First-principles data

According to HSE06+D3(BJ), a neutral Te vacancy (site 1 of 5) in Bi3SbSTe5 [Cm] (30-atom cell, from the pure elements) (remark: doubtful: it includes the strain energy of another functional's geometry) has a defect formation enthalpy ΔH_f of 2.37 eV.